{"formula": "bare Mo(110)", "case": "band of the C-H stretch of CH3 bonded to N (the higher in wavenumber of 2 such; 2 modes per cell) at the reacting site before the step NMe2* → NMe* + CH3* (earlier: NMe2 is adsorbed alone), 1.1 nm² cell", "xc": "r2SCAN+rVV10", "remark": "such values missed their lab check in r2SCAN+rVV10", "harmonic wavenumber of the band's lowest mode [cm-1]": 2976, "harmonic wavenumber of the band's highest mode [cm-1]": 2980}
{"formula": "SiTi", "sg": "Pnma, #62", "case": "randomly distributed Si vacancies, 12% of Si sites or 6.2 defects per 100 total sites, initial magnetic moments parallel", "xc": "PBEsol", "remark": "relaxed without spin", "shortest distance from Si to the nearest Si [Å]": 2.34, "shortest distance from Si to the nearest Ti [Å]": 2.48, "shortest distance from Ti to the nearest Ti [Å]": 2.96}
{"formula": "ferroelectric Pca2_1 ZrO2(111) film sandwiched between Ru(0001) electrodes under short-circuit conditions", "case": "6 cation planes thick, hcp Ru strained to fit the film, abrupt single-domain model, polarization counted from cubic fluorite, with 1/2 O removed and 1/2 F added for each outermost cation at its top interface, polarized toward the top interface", "xc": "PBEsol on r2SCAN+rVV10 geometries", "remark": "not checked against measurements", "out-of-plane electric field in the film (negative if it opposes the polarization) [MV/cm]": 0.8}
{"formula": "bare Ir(111)", "case": "band of the antisymmetric C-H stretch of CH3 bonded to Ir (2 modes per cell) at the reacting site after the step Pt(MeCp)Me3 → Pt(MeCp)Me2* + Me*, 1.0 nm² cell", "xc": "PBEsol", "remark": "not checked against measurements; other bonds also changed, which the equation doesn't show; the product may have lower forms", "infrared intensity (per cell, field normal to the surface) [km/mol]": 0.1}
{"formula": "perovskite SrZrO3 with 1 In for Zr and 1 Nb for Zr in 8 formula units", "case": "lowest arrangement found, stress-free, space group P-1, pseudocubic axes a ≤ b ≤ c, single domain at 0 K and fixed strain", "xc": "r2SCAN+rVV10 with PBEsol's Born charges and ε∞", "remark": "this method missed its lab check", "mean static permittivity": 39.6, "static permittivity along a": 43.7, "static permittivity along b": 43.5, "static permittivity along c": 31.8}
{"formula": "RhCl adsorbed on Si-terminated MnP-type RhSi(011) (axes b < a < c) precovered with 15.2 Si per nm²", "case": "1.58 nm² cell", "xc": "r2SCAN+rVV10//rev-vdW-DF2", "remark": "the same calculation in rev-vdW-DF2 missed its lab check on clean surfaces; the surface itself rearranges", "formation energy (against Rh(s), HCl(g) and H2(g)) [eV]": -1.90}
{"formula": "(Sr, Si) co-doped layered hexagonal GaN with 4.17% Sr and 4.17% Si on the cation sites, layers held flat", "case": "σ = 0, single SQS configuration, Ga44Sr2Si2N48", "xc": "LDA", "remark": "not checked against measurements", "lattice constant a [Å]": 3.311, "lattice constant c [Å]": 4.655}
{"formula": "mixed adlayer of H2S, SH and H on sphalerite-structure ZnS(110), formed by adsorbing one molecule per top-layer Zn and dissociating a third of the molecules", "case": "band of the wag of SH2 bonded to Zn (the 3rd highest in wavenumber of 3 such; one mode per cell) at the reacting site after the step S-H* + MoO2Cl2 → S-MoO2Cl* + HCl, simulation cell of 1.2 nm²", "xc": "rev-vdW-DF2", "remark": "not checked against measurements; the product may have lower forms", "infrared intensity (per cell, field normal to the surface) [km/mol]": 1.7}
{"formula": "the gas-phase abstraction Cu(dmap)2 + CH3 → Cu(CH3N(CH3)CH2C(CH3)O)(dmap) + CH4", "case": "dmap: 1-dimethylamino-2-propoxide", "xc": "PBE0-D3(BJ)//ωB97X-D3(BJ)", "remark": "the same calculation in ωB97M-V missed its lab check on activation energies; spin-contaminated", "activation enthalpy at 298 K (from separated reactants, singlet path) [kJ/mol]": 4.5}
{"formula": "non-crystalline HfF4", "case": "ligand transfer F* + Ga(CH3)3 → CH3* + GaF(CH3)2, which hands CH3 to a top Hf atom (originally bonded to 6 F), cell area 1.39 nm²", "xc": "HSE06-D3(BJ)//r2SCAN+rVV10", "remark": "r2SCAN+rVV10 missed its lab check on barriers; a higher saddle may lie on the way; a more strongly bound state lies off this path; one site of one small amorphous model", "overall barrier (largest rise from any state to a later one, desorption included) [eV]": 1.81}
{"formula": "amorphous In-Zn oxide (In:Zn = 1:5)", "case": "O atom (bonded to 4 Zn; 3.09 Å from the defect) at an O vacancy with one H 2.2 Å away (charge -1; as H on metal; the missing O was bonded to 4 Zn; the metals nearest to the vacant site are Zn at 1.6 Å, Zn at 1.6 Å, Zn at 1.9 Å, Zn at 2.3 Å and Zn at 3.4 Å)", "xc": "r2SCAN", "remark": "not checked against measurements; a learned potential made the glass; it may ionize in a larger cell; metals trap two of the electrons, and in HSE06 such forms are almost never as stable as charge +1; without the cell's charged background, about 0.2 eV higher per unit of positive charge; with the core hole its sign may differ", "initial-state O 1s binding-energy shift (relative to its element's mean in the defect-free film) [eV]": -0.52, "initial-state O 1s binding-energy shift (relative to the same atom without the defect) [eV]": -0.10}
{"formula": "bcc W Σ7(321)[-111] symmetric tilt GB with H solute", "case": "interstitial site, solute coverage 5.32 atoms/nm²", "xc": "r2SCAN", "shortest H-W distance [Å]": 1.91, "Bader charge of the H solute [e]": -0.47, "expansion normal to the boundary, relative to the clean one [Å]": 0.09}
{"formula": "P21/c Hf0.5Zr0.5O2 with 3.12% of the cations replaced by Zn, charge-balanced by O vacancies at 1.56% site concentration", "case": "coherent with the (001) plane of the polar phase at -2% biaxial strain, in its own most stable orientation, one SQS supercell (Zr16Hf15ZnO63)", "xc": "r2SCAN", "remark": "not checked against measurements", "energy relative to the polar Pca21 film [meV per formula unit]": -42.6}
{"formula": "ferroelectric Pca2_1 HfO2(001) film sandwiched between Zr-terminated ZrN(111) electrodes under short-circuit conditions", "case": "8-cation-layer film, NaCl-type ZrN coherently strained to it, single domain, atomically abrupt interfaces, cubic fluorite as the polarization reference", "xc": "LDA on r2SCAN+rVV10 geometries", "remark": "the same calculation in r2SCAN+rVV10 missed its lab check; the electrode is strained by up to 6.9%; includes any change in the interface's bonding", "change in the electron barrier on polarization switching (pointing away from the electrode minus toward it) [eV]": 0.33}
{"formula": "I-doped β-Ga2O3 (C2/m, 5.56% of O sites substituted, 3.2×10²¹ cm⁻³)", "case": "periodic neutral dopants, site beside 3 Ga (1 of them tetrahedral), r2SCAN lattice of the undoped material, SOC not included", "xc": "TASK on r2SCAN geometries", "remark": "not checked against measurements", "shift of the conduction band edge on doping (aligned at the host's cores) [eV]": -0.103, "spectral weight kept by the conduction band edge [%]": 83, "share of the conduction band edge on I [%]": 2.1}
{"formula": "clean InP(110)", "case": "reacted NF3 (split into N (on In and P), 2 × F (on P) and F (on In)), adsorbate coverage of 0.68 per nm²", "xc": "r2SCAN on r2SCAN+rVV10 geometries", "remark": "other products may be lower", "shift of the vacuum level by the adsorbate (relative to the adsorbate-free surface) [eV]": 0.43}
{"formula": "the reaction SiH3Cl* → SiH2Cl* + H* on Si-terminated IrSi(011) (axes b < a < c) precovered with 2.5 CH2CHCH2 per nm²", "case": "1.57 nm² cell", "xc": "RPBE//rev-vdW-DF2", "remark": "the layer rearranges into a higher form than its reference, and a lower one may exist; DFT didn't follow the whole path", "reverse activation barrier from the separately adsorbed products [eV]": 2.36, "energy of the transition state relative to the gas-phase reactant [eV]": 1.19, "energy of the transition state less that on the clean surface, both relative to the gas [eV]": 0.90}
{"formula": "gadolinium replacing hafnium paired with a vacancy of oxygen at the 180-degree domain wall on (100) in polar orthorhombic (Pca21) Hf0.5Zr0.5O2", "case": "tetragonal pattern flipped across the wall, polar layers lined up, alternating cation planes stacked along c, complex in the +1 charge state occupying (0, 0, 0) and (0.25, -0.25, 0.25) of the nonpolar parent structure, 3-coordinated oxygen site, one complex every 51 Å² of wall", "xc": "HSE06 on r2SCAN+rVV10 geometries", "remark": "not checked against measurements; the wall slides freely from some places; uncorrected for its images' field, which can attract the wall", "binding energy to the wall (positive if they attract) [eV]": 1.453}
{"formula": "polar orthorhombic ZrO2 with Sn substituting for 6.25% of the cations", "case": "(001) film, 0% biaxial strain, one Zr30Sn2O64 SQS, lowest-barrier unconstrained switching path found, 32 f.u.", "xc": "r2SCAN+rVV10", "remark": "not checked against measurements", "switching barrier [meV per formula unit]": 35.0}
{"formula": "the aqueous oxidation of the Si-Si bond of SiH2(OH)-SiH3 (a cluster model of silicon) by H2O2 with HF", "case": "3 further explicit waters, etchant at 1 mol/L, its parts already together, multistep oxidation", "xc": "DLPNO-CCSD(T)/CBS//B3LYP-D4 plus ωB97M-V/SMD solvation", "remark": "this method missed its lab check; the change with temperature is unreliable", "log10 of the Eyring rate per bond in s⁻¹ (80 °C, 1 mol/L of preassociated etchant)": -3.7}
{"formula": "N5Ta4", "sg": "I4/m, #87", "case": "Zn(Ta) defect", "xc": "r2SCAN", "Bader charge of Zn [e]": 1.25, "magnetic moment of Zn [μB]": 0, "relaxation volume [Å³]": 0.3, "shortest Zn-N distance [Å]": 2.12}
{"formula": "sapphire (Al2O3)", "case": "(Ca(Al)–Zr(Al)) defect complex, charge +1, spin 1/2, about C1 symmetry, nucleus: Al with 6 O at 1.79 to 2.19 Å, 2.19 Å from the atom with the most spin", "xc": "HSE06", "quadrupole coupling eQVzz/h of ²⁷Al [MHz]": -6.89, "field-gradient asymmetry η": 0.81, "net spin on the atom (in its Voronoi cell) [electrons]": -0.007, "net s spin on the atom (in its PAW sphere) [electrons]": -0.003, "net p spin on the atom (in its PAW sphere) [electrons]": -0.004, "net d spin on the atom (in its PAW sphere) [electrons]": -0.001}
{"formula": "diffusion of the Mo vacancy along the coincidence interface of tetragonal MoSi2(110) with Ti(0001)", "case": "surface cell ratio 4:9, misorientation 0.1°, Ti strain ε1 = 2.8%, ε2 = 2.5%", "xc": "r2SCAN", "remark": "this method missed its lab check; an idealized interface; metastable, as the host can rebuild around the defect", "migration barrier (along [-111]) [eV]": 3.76, "migration barrier (in the plane, perpendicular to [-111]) [eV]": 3.76, "migration barrier in the easiest direction minus the bulk's [eV]": -2.14, "migration barrier in the easiest direction minus the bulk's, plus the segregation energy [eV]": -4.73}
{"formula": "water-solvated [Zr(C4H5NO4)(OH)2(H2O)2] complex", "case": "pentagonal bipyramidal, singlet, ligand bound by 1 amine N and 2 carboxyl O; ligand, in any protonation state: iminodiacetate", "xc": "B3LYP-D4/C-PCM with no outer waters", "O-H bond length of the most positive H [Å]": 0.971, "zero-point energy [kJ/mol]": 457.3, "coordination number of Zr": 7}
{"formula": "amorphous In2O3", "case": "In atom (neighbours O at 1.99, 2.08, 2.11, 2.23 and 2.36 Å; nearest metal In at 3.24 Å; 2.27 Å from the defect) at an O vacancy (charge +2; the missing O was bonded to 3 In; nearest metals In at 2.3 Å, In at 2.3 Å, In at 2.6 Å, In at 3.0 Å and In at 3.5 Å)", "xc": "r2SCAN ΔSCF", "remark": "not checked against measurements; a learned potential made the glass; includes a lasting rearrangement of the glass; without the cell's charged background, about 0.2 eV higher per unit of positive charge", "core-level In 3d binding-energy shift (relative to its element's mean in the defect-free film) [eV]": 0.16}
{"formula": "pristine ruthenium (0001) substrate", "case": "surface Ru atom (bonded to H and 9 Ru, and to 2 C of the adsorbate; 0.1 Å above the adsorbate-free surface's top heavy atom) beside intact adsorbed Ru(acac)3, adsorbate coverage of 0.63 per nm²", "xc": "RPBE ΔSCF on r2SCAN+rVV10 geometries", "remark": "its lab check passed, but had no case like this; partly dissociated, with a bond stretched by over 18%", "core-level Ru 3d5/2 binding energy (from the Fermi level, calibrated to one measured line) [eV]": 279.71, "core-level Ru 3d5/2 binding-energy shift (relative to the substrate's own line) [eV]": -0.29}
{"formula": "Zn2SnO4 (P4122) doped with 1.5×10^21 cm^-3 Sb on Sn sites (12.5% substitution)", "case": "neutral dopants in a periodic supercell, undoped r2SCAN lattice parameters, without SOC", "xc": "TASK on r2SCAN geometries", "remark": "not checked against measurements", "Fermi level above the conduction band edge (undoped host with as many electrons in rigid bands) [eV]": 1.286, "density of states at the Fermi level (undoped host with as many electrons in rigid bands) [per eV per cm³]": 2.3e+21}
{"formula": "amorphous HfO2 on an amorphous InGaZnO4 substrate", "case": "Hf atom (bonded to 5 O at 1.94 to 2.12 Å; 2.4 Å from the defect's centre; 1.2 Å into the amorphous HfO2 from the interface) at an O vacancy (charge +2; 1.8 Å into the amorphous HfO2 from the interface) in a stack", "xc": "HSE06", "remark": "one small model of the interface", "intrinsic-atomic-orbital (IAO) charge of Hf (ground state) [e]": 1.55}
{"formula": "pristine palladium (111) substrate", "case": "C atom (in C5O5W; bonded to O and W, and to Pd of the surface; one of 3 alike) of reacted W(CO)6 (split into C5O5W (on Pd) and CO (on Pd)), adsorbate coverage of 0.95 per nm²", "xc": "PBEsol ΔSCF on r2SCAN+rVV10 geometries", "remark": "its lab check passed, but had no case like this; other products may be lower", "core-level C 1s binding energy (from the Fermi level, calibrated to one measured line) [eV]": 285.55}
{"formula": "a-InGaZnO (In:Ga:Zn = 5:1:3)", "case": "In atom (with a share of the trapped electrons; neighbours O at 2.07, 2.10, 2.26 and 2.29 Å; nearest metal In at 2.83 Å; 1.98 Å from the defect) at an O vacancy holding one H (charge -1; as H on metal; the missing O was bonded to 2 In and 2 Zn; nearest metals In at 1.7 Å, In at 2.0 Å, Zn at 2.3 Å, Zn at 2.9 Å and Ga at 3.6 Å)", "xc": "LAK on r2SCAN geometries", "remark": "such values missed their lab check, which had only other elements; a learned potential made the glass; it may ionize in a larger cell; metals trap two of the electrons, and in HSE06 such forms are almost never as stable as charge +1", "quadrupole coupling C_Q of ¹¹⁵In [MHz]": -282, "field-gradient asymmetry η": 0.58}
{"formula": "alpha-cristobalite SiO2 (101) surface carrying 4.9 × 10¹⁴ single silanols/cm²", "case": "band of the bend of OH bonded to Hf and Si (the lower in wavenumber of 2 such; one mode per cell) at the reacting site before the step Hf-O-H* + AlMe3 → Hf-O-AlMe2* + CH4 (earlier: HfCl4 binds at O-H and loses Cl as HCl, then H2O replaces the grafted group's Cl with OH, releasing HCl (three times)), simulation cell of 1.6 nm²", "xc": "r2SCAN+rVV10", "remark": "less sure, as it couples to atoms that were held", "share of the named motion in the band [%]": 62}
{"formula": "Si2W", "sg": "I4/mmm, #139", "case": "C(i) defect, energetically preferred site, C with 3 Si and 2 W neighbors", "xc": "r2SCAN", "shortest C-Si distance [Å]": 1.83, "shortest C-W distance [Å]": 2.01, "distance of C from the nearest ideal Si site [Å]": 1.63}